Formula; Space group; Case; Method; Mean density of states in a window of roughly ±0.4 eV centred on E_F [states/eV per atom]; Spin polarisation in the vicinity of the Fermi level [%]; Highest spin moment of any atom [μB]
NbCo2; P63/mmc; +1.6% biaxial strain in the (0001) plane; DFT-r2SCAN; 1.283; -13.67; 1.677